When KRbSiO3 (space group P2_1, #4) is calculated with r²SCAN, the G-modulus is 22.3 GPa and the modulus of elasticity is 57.9 GPa.
When NbTi3La4KO15 (space group P-3, #147) is calculated with r²SCAN, the G-modulus is 78 GPa and the modulus of elasticity is 202 GPa.
When AlCoAc2O6 (space group Fm-3m, #225) is calculated with r²SCAN+U, the G-modulus is 133 GPa and the modulus of elasticity is 328 GPa.
We ran r²SCAN on RbSn2P3O12 (space group R-3c, #167) and found that its G-modulus is 54.3 GPa and its modulus of elasticity is 143 GPa.
When Cu6LaP2 (space group P4/mmm, #123) is calculated with r²SCAN, the G-modulus is 42 GPa and the modulus of elasticity is 112 GPa.
We ran r²SCAN on hexagonal InErO3 and found that its G-modulus is 66 GPa and its modulus of elasticity is 176 GPa.
When Hf3K4Se14 (space group C2/c, #15) is calculated with r²SCAN+rVV10, the G-modulus is 7.4 GPa and the modulus of elasticity is 19.7 GPa.
We ran r²SCAN on Li4P2O7 (space group P-1, #2) and found that its G-modulus is 32 GPa and its modulus of elasticity is 82 GPa.
When MoSc2O6 (space group P321, #150) is calculated with r²SCAN+U, the G-modulus is 71.1 GPa and the modulus of elasticity is 187 GPa.
We ran r²SCAN+rVV10 on Al2CaTe4 (space group C2/c, #15) and found that its G-modulus is 10.5 GPa and its modulus of elasticity is 27.8 GPa.
We ran r²SCAN+rVV10 on Ta3Ba4KS12 (space group P1, #1) and found that its G-modulus is 9 GPa and its modulus of elasticity is 24 GPa.
We ran r²SCAN+rVV10 on HgPb2O3 (space group C2/c, #15) and found that its G-modulus is 13.5 GPa and its modulus of elasticity is 35.3 GPa.
When Ag3LiBr4 (space group P-43m, #215) is calculated with r²SCAN+rVV10, the G-modulus is 1.5 GPa and the modulus of elasticity is 4.4 GPa.
When ZrGeF6 (space group R3, #146) is calculated with r²SCAN, the G-modulus is 3.8 GPa and the modulus of elasticity is 10.1 GPa.
When SiSeS (space group Pna2_1, #33) is calculated with r²SCAN+rVV10, the G-modulus is 21.5 GPa and the modulus of elasticity is 52.1 GPa.
When CaTiGeO5 (space group Cc) is calculated with r²SCAN, the G-modulus is 38.8 GPa and the modulus of elasticity is 105 GPa.
We ran r²SCAN on PdBaF4 (space group I4/mcm, #140) and found that its G-modulus is 14 GPa and its modulus of elasticity is 38 GPa.
We ran r²SCAN on inverse spinel SnZn2O4 (space group Imma, #74) and found that its G-modulus is 65 GPa and its modulus of elasticity is 173 GPa.
When tetragonal inverse spinel Zn2GeO4 is calculated with r²SCAN, the G-modulus is 78 GPa and the modulus of elasticity is 205 GPa.
When double perovskite NbInBa2O6 is calculated with r²SCAN, the G-modulus is 87 GPa and the modulus of elasticity is 221 GPa.
We ran r²SCAN on Ti2MgCN2 (space group P6_3/mmc, #194) and found that its G-modulus is 135.9 GPa and its modulus of elasticity is 340 GPa.
When CuNi3Ta4Si4 (space group Pm, #6) is calculated with r²SCAN, the G-modulus is 110 GPa and the modulus of elasticity is 284 GPa.
In experiments on CsCl (cubic, Pm-3m), the shear modulus is 10 GPa (293 K, polycrystal average from single-crystal data) and the Young's modulus is 25 GPa (polycrystal, 293 K). We ran r²SCAN+rVV10 on rocksalt CsCl and found that its G-modulus is 6 GPa and its modulus of elasticity is 17 GPa.
We ran r²SCAN on BeCaF4 (space group I4_1/amd, #141) and found that its G-modulus is 31 GPa and its modulus of elasticity is 82 GPa.
We ran r²SCAN on ZnMg2F6 (space group P4_2/mnm, #136) and found that its G-modulus is 48 GPa and its modulus of elasticity is 126 GPa.
When Cs3BP2 (space group P2_1/c, #14) (no spin) is calculated with r²SCAN+rVV10, the G-modulus is 4.9 GPa and the modulus of elasticity is 13.3 GPa.
When TcZr2 (space group I4/mmm, #139) is calculated with r²SCAN, the G-modulus is 54.9 GPa and the modulus of elasticity is 144 GPa.
When PtSrH4 (space group Immm, #71) is calculated with r²SCAN, the G-modulus is 19.6 GPa and the modulus of elasticity is 51 GPa.
We ran r²SCAN on ThCr2B6 (space group Immm) and found that its G-modulus is 222.4 GPa and its modulus of elasticity is 517 GPa.
When Ba2NHI2 (space group P2_1/c, #14) is calculated with r²SCAN+rVV10, the G-modulus is 7.3 GPa and the modulus of elasticity is 19.9 GPa.
When NaHSe (space group R-3m, #166) is calculated with r²SCAN+rVV10, the G-modulus is 10.9 GPa and the modulus of elasticity is 28 GPa.
We ran r²SCAN on InBi2NaO6 (space group R3, #146) and found that its G-modulus is 48 GPa and its modulus of elasticity is 126 GPa.